Calculated properties

| Compound | Space group | System | Functional | Result |
|---|---|---|---|---|
| lithium yttrium oxide LiYO2 | P4/nmm | - | rev-vdW-DF2 | heat of formation -3.0 eV/atom |
| intermetallic Co2PdFe4 | I4mm | -1.6% biaxial strain in the (110) plane | EAM (force field) | strain energy Es 6.765 meV/atom; avg. in-plane stress (+ = tension) -5.939 GPa |
| AgNiO2 (silver nickelate) | C2/c | - | AM05+SOC | magnetic moment 0.2 Bohr magnetons per atom |
| pyrochlore O7V2Y2 | - | at 6 GPa | r²SCAN | average volume per atom 11 Å³/atom |